DFT results

| Compound | Symmetry | System | Functional | ¹³C isotropic hyperfine parameter a_iso [MHz] | ¹³C anisotropic hyperfine parameter b (A∥ = a + 2b) [MHz] | Voronoi atomic spin population ρ [electrons] | s contribution to the site's PAW-sphere spin magnetisation [electrons] | Atomic p spin population ρ_p (PAW sphere) [electrons] |
|---|---|---|---|---|---|---|---|---|
| C | Fd-3m | complex formed by the C self-interstitial and substitutional Al, charge 0, spin 1/2, about C1 symmetry, nucleus: C with 4 C at 1.49 to 1.55 Å, 2.24 Å from the atom with the most spin | HSE06 | 33.9 | 3.92 | 0.030 | 0.005 | 0.017 |